## AgInI4 [I-4], at 3 GPa
PBEsol+D3(BJ) results
remark: without LO-TO splitting
highest zone-center phonon frequency: 195 cm-1

## HgMn3SeTe3 [P3m1, #156], cell parameters taken from HgZn3SeTe3
r2SCAN results
remark: without LO-TO splitting
highest zone-center phonon frequency: 247 cm-1

## Ga2AlN2P [P3m1]
PET-OMAD-S (machine-learned potential) results
remark: without LO-TO splitting
highest zone-center phonon frequency: 627 cm-1

## KLuO2 (potassium lutetium oxide) [P63/mmc, #194], cell parameters taken from KYO2
LDA results
remark: without LO-TO splitting
highest zone-center phonon frequency: 486 cm-1

## Ba2LuPO6 [Fm-3m], +1.6% biaxial strain in the (001) plane, other dimensions held
HISS+SOC results
remark: without LO-TO splitting
highest zone-center phonon frequency: 781 cm-1

## MoNi [Pmma]
MACE-MPA-0 (machine-learned potential) results
remark: without LO-TO splitting
highest zone-center phonon frequency: 201 cm-1

## Sn2S3 (tin sulfide) [R-3m, #166]
r²SCAN+rVV10 results
remark: without LO-TO splitting
highest zone-center phonon frequency: 297 cm-1

## V-Ni compound V2Ni3 [I4/mmm, #139], cell parameters taken from V2Pd3
r2SCAN results
remark: without LO-TO splitting
highest zone-center phonon frequency: 187 cm-1

## B2NP [I-42d, #122]
PET-MAD-S 1.6 (machine-learned potential) results
remark: without LO-TO splitting
highest zone-center phonon frequency: 937 cm-1

## Al2B2NAs3 [Cm, #8]
MACE-MPA-0 (machine-learned potential) results
remark: without LO-TO splitting
highest zone-center phonon frequency: 780 cm-1

## TiRhSi (titanium rhodium silicide) [Pnma, #62]
r2SCAN results
remark: without LO-TO splitting
highest zone-center phonon frequency: 417 cm-1

## γ′-Co4N, +0.8% isotropic strain within the (001) plane
r2SCAN results
remark: without LO-TO splitting
highest zone-center phonon frequency: 689 cm-1